We ran LDA on r2SCAN+rVV10 geometries on a freestanding (101)-oriented Hf0.5Zr0.5O2 thin film 8 cation layers thick, cut from the ferroelectric orthorhombic Pca2_1 phase (polar axis: c, ordering: alternate Hf/Zr planes, surface substitution: O → NH, count on each face: 3 per 37 Å² cell) (remark: not checked against measurements; includes the effect of the field from its faces' net charge; it may have no barrier to the lower form; only metastable) and found that its slab excess energy over the bulk crystal and isolated NH3 and H2O at 0 K, divided by the combined area of both faces is 3.450 J/m², its energy with respect to the bulk monoclinic (P21/c) phase and isolated NH3 and H2O molecules at 0 K is 1033.9 meV per cation and its reaction energy ΔE per replacement of O with NH on the pristine film, consuming NH3 and releasing H2O (negative if favourable) is 1.067 eV.

When antipolar orthorhombic (Pbca) HfO2 with Sn on 3.12% of the cation sites and uncompensated vacancies on 3.12% of the O sites (stress-free, one quasi-random Hf31SnO62 cell) is calculated with r2SCAN+rVV10, the volume per cation is 32.88 Å³.

When the dissociation of SiBr3I* into SiBr2I* and Br* on Si-terminated hexagonal MoSi2(10-11) is calculated with r2SCAN+rVV10//rev-vdW-DF2 (remark: not checked against measurements; the surface itself rearranges), the surface reaction energy ΔE, each adsorbate in its own cell is -1.49 eV.

When the gas-phase dissociative electron attachment e⁻ + SnMe(NH2)2 → SnMe(NH2)⁻ + NH2 is calculated with CCSD(T)//ωB97X-D3(BJ) (remark: not checked against measurements), the Eth (thermochemical, 0 K) is 1.22 eV.

We ran r2SCAN on an O atom (bonded to 1 In and 3 Zn; 2.36 Å from the defect) at interstitial H (charge +1; as a hydroxyl; nearest metals Zn at 2.3 Å, Zn at 2.5 Å, In at 2.6 Å, Zn at 2.9 Å and In at 2.9 Å) in non-crystalline In-Zn oxide of metal composition In:Zn = 1:1 (remark: not checked against measurements; a learned potential made the glass; without the cell's charged background, about 0.2 eV higher per unit of positive charge; with the core hole its sign may differ) and found that its O 1s binding energy shift without final-state effects, relative to the O average in the defect-free film is 0.02 eV and its O 1s binding energy shift without final-state effects, relative to the same atom in the absence of the defect is 0.26 eV.

When Ti(CH3C(CH2)CH3)(CH3)Cl2 adsorbed on the Al-terminated Al3Ti(110) surface is calculated with rev-vdW-DF2, the shortest adsorbate-surface Ti-Ti bond length is 2.71 Å, the d(Ti_ads–Al_surf), shortest is 2.71 Å, the d(C_ads–Al_surf), shortest is 2.09 Å, the d(Cl_ads–Al_surf), shortest is 2.35 Å, the max. Ti-C bond length (adsorbate) is 2.43 Å and the d_max(C-C) within the adsorbate is 1.55 Å.

We ran ωB97M-V/C-PCM//B3LYP-D4 on the aqueous cleavage of the Ge-Si bond of GeH(GeH3)(SiH3)-SiH3 (a cluster model of SiGe) by F⁻ (3 further explicit waters, etchant at 1 mol/L, direct path with no adduct) (remark: this method missed its lab check) and found that its relative Gibbs energy of the pre-reactive complex (25 °C, separated reactants as zero) is 45.8 kJ/mol, its Gibbs energy of the first intermediate relative to the separated reactants (with the bond broken and a new group on the center, 25 °C) is 165.3 kJ/mol, its Gibbs free energy of the second intermediate (bond cleaved, new group on the central atom) relative to the separated reactants at 25 °C is 165.9 kJ/mol, its ΔG(separated reactants → H-transfer TS3) at 25 °C is 172.2 kJ/mol and its Gibbs energy ΔG of the post-reactive complex relative to the reactants at infinite separation (25 °C) is 62.1 kJ/mol.

We ran RPBE//rev-vdW-DF2 on CH3NH* → CH3* + NH* on Co/Si-terminated CoSi2(110) (remark: not checked against measurements) and found that its surface reaction energy ΔE, each adsorbate in its own cell is -0.23 eV.

We ran r2SCAN on Zn solute at the (20-21)[1-210] symmetrical tilt grain boundary in hcp Ru (solute on the Ru site 2.2 Å away from the interface plane, boundary area of 0.72 nm² per solute atom) (remark: this method missed its lab check) and found that its segregation energy relative to a substitutional site in bulk Ru (negative = favorable segregation) is -0.33 eV.

When an O atom (bonded to 3 In and 1 Zn; 3.01 Å from the defect) at an O vacancy holding one H (charge -1; as H on metal; the missing O was bonded to 1 In, 1 Ga and 2 Zn; nearest metals In at 1.4 Å, In at 2.1 Å, In at 2.1 Å, Zn at 3.0 Å and Ga at 3.4 Å) in amorphous 4:2:3 indium-gallium-zinc oxide is calculated with r2SCAN (remark: not checked against measurements; a learned potential made the glass; metals trap two of the electrons, and in HSE06 such forms are almost never as stable as charge +1; without the cell's charged background, about 0.2 eV higher per unit of positive charge; with the core hole its sign may differ), the O 1s binding energy shift without final-state effects, relative to the O average in the defect-free film is -0.61 eV and the O 1s binding energy shift without final-state effects, relative to the same atom in the absence of the defect is -0.46 eV.

We ran r2SCAN on r2SCAN+rVV10 geometries on an O atom (bonded to 2 Al and Ni of the surface) of reacted CO2 (split into O (on Al and Ni) and CO (on Ni)) on clean (110)-oriented NiAl surface (θ = 1.08 nm⁻²) (remark: other products may be lower) and found that its ground-state q_Bader(O) is -1.51 e, its Bader charge of O with the core hole (hole charge included) is -0.95 e and its Bader electron gain ΔN of the adsorbate in response to core ionization (overestimates the transferred charge) is 0.48.

We ran rev-vdW-DF2 on acac adsorbed on Cu(111) (acac: acetylacetonate) (remark: this method missed its lab check) and found that its formation energy w.r.t. CH4(g) + H2O(g) + H2(g) is 5.02 eV.

We ran HSE06 on substitutional B on the Si site (B(Si)) in alpha-quartz silicon dioxide [#154] (charge +1, spin 1, about C2 symmetry, nucleus: Si with 4 O at 1.59 to 1.69 Å, 1.69 Å from the atom with the most spin, mean of 2 alike) (remark: a lower, rearranged state exists; HSE06, which gave the structure, may spread the hole too far) and found that its spin density integrated over the atom's Voronoi cell is -0.008 electrons, its s-orbital spin population in the atom's PAW sphere is -0.003 electrons, its PAW-sphere p spin population of the atom is -0.007 electrons and its d contribution to the site's PAW-sphere spin magnetisation is -0.001 electrons.

When gaseous MoBr5 (name: molybdenum pentabromide) is calculated with CCSD(T)//ωB97X-D3(BJ) (remark: not checked against measurements), the vertical ionisation energy (VIE) is 8.70 eV, the vertical EA is 3.46 eV, the EA (adiabatic) is 4.19 eV and the vertical detachment energy of the anion is 4.17 eV.

We ran r2SCAN on a Ga atom (bonded to 4 O; 3.72 Å from the defect) at interstitial H (charge +1; as a hydroxyl; nearest metals Ga at 2.4 Å, In at 2.7 Å, Ga at 3.3 Å, Zn at 3.5 Å and Ga at 3.7 Å) in amorphous InGaZnO4 of low density (4.75 g/cm³) (remark: such values missed their lab check; a learned potential made the glass) and found that its gallium-71 quadrupolar coupling C_Q is -22.2 MHz and its quadrupolar asymmetry is 0.88.

When an ordered monolayer of the carboxylic acid C12H24O2 (R-COOH → RCOO* + H*, R = undecyl, H* on a surface anion) on clean monoclinic WO3(001) (2-molecule cell, 3.69 molecules/nm²) is calculated with rev-vdW-DF2 (remark: this kind of calculation missed its lab check; protons moved, so the layer isn't quite the equation's product), the monolayer thickness (top atom of the uncoated surface to top atom of the molecules, excluding H) is 9.9 Å.

We ran ωB97M-V/SMD//B3LYP-D4 with no outer waters on the reaction [Al(H2O)6]³⁺ + NO2⁻ ⇌ [Al(NO2)(H2O)5]²⁺ + H2O in aqueous solution (ligand, in any protonation state: nitrite) (remark: this method missed its lab check; the method's mean absolute error on like measurements is 8.1 log units) and found that its decadic logarithm of the complexation constant at 25 °C is 7.1 and its standard-state reaction Gibbs free energy (25 °C) is -40.3 kJ/mol.

When In-substituted wurtzite AlN (8.33% of all cation sites) with neighboring c-plane cation layers filled one by one (Al44In4N48 supercell, cell relaxed to zero stress, no domain walls) is calculated with LDA (remark: the same calculation in r2SCAN+rVV10 missed its lab check), the piezoelectric coefficient d33 is 5.7 pm/V, the piezoelectric coefficient d31 is -2.5 pm/V, the piezoelectric coefficient d15 is -3.7 pm/V and the effective piezoelectric coefficient d33,f of a clamped film along c is 4.21 pm/V.

We ran harmonic transition-state theory on r2SCAN+rVV10//rev-vdW-DF2 on surface decomposition of SiBrI2* to SiI2* + Br* on the Si termination of Mo3Si(110) (remark: the same calculation in rev-vdW-DF2 missed its lab check on barriers) and found that its log10(k1/s⁻¹), forward step, T = 200 °C is 7.9, its log10(k1/s⁻¹), forward step, T = 300 °C is 8.7, its log10(k1/s⁻¹), forward step, T = 400 °C is 9.3 and its log10 of the backward rate constant in site⁻¹ s⁻¹ at 300 °C and unit coverages is 9.6.

When arsenic substituting for silicon at a double Shockley-type stacking fault on (0001), (6,2) in Zhdanov notation, in SiC (silicon carbide) [#186] (4H, Zhdanov sequence towards the Si face, q = +1) is calculated with PBEsol on r2SCAN geometries (remark: not checked against measurements), the dopant segregation energy at the site closest to the fault plane, taken from the side of the polar fault with the lower dopant energy, negative values meaning segregation is favored is 0.090 eV and the dopant segregation energy at the most favorable site near the fault, taken from the side of the polar fault with the lower dopant energy, negative values meaning segregation is favored is 0.027 eV.

When oxygen vacancy (V_O) close to the interface between amorphous Al2O3 and amorphous InGa3Zn2O8 (0.8 Å into the amorphous InGa3Zn2O8 from interface 2, total charge +1, reaction: H in the O vacancy → the vacancy + H on a nearby anion) is calculated with r2SCAN (remark: one path at one site in one model; not checked against measurements), the forward activation energy is 1.87 eV, the backward barrier is 0.83 eV and the reaction energy, ΔE is 1.04 eV.

We ran transition-state theory on optB88-vdW//r2SCAN+rVV10 on the reaction Mo(PhEt)2 → C16H19Mo* + H* (by C-H scission, on the surface's metal atoms; Mo(PhEt)2 = bis(ethylbenzene)molybdenum) at a full inhibitor layer of pyridine (bound by pyridine → C5H4N* + ½ H2; 4.5 per nm²) on clean TiN (100) facet (in-plane cell area 1.78 nm², pressure of the gas 10 Pa) (remark: not checked against measurements; a structure isn't fully relaxed; its electronic state is in doubt; other bonds change too; the inhibitors move aside, over an unknown barrier; with estimated vibrations) and found that its lg of the reactive collision probability at the surface at 250 °C is -22.3.

We ran r2SCAN on an interstitial Ag atom (Ag(i)) in beta-silicon nitride (M_tot = 0 μ_B at q = -1, M_tot = 1 μ_B at q = -2) (remark: one charge is never the lowest (negative U); one vibration describes it poorly; from an extrapolated curve; such barriers missed their lab check, and real ones can be far lower) and found that its electron capture barrier from Marcus theory (initial charge state -1) is 0.35 eV and its Eb (Marcus), hole capture, q = -2 is 1.13 eV.

When CH3C adsorbed on the Mo(110) surface is calculated with rev-vdW-DF2, the d(C_ads–Mo_surf), shortest is 2.07 Å, the intra-adsorbate C–C bond length is 1.52 Å and the carbon–hydrogen bond length in the adsorbate is 1.10 Å.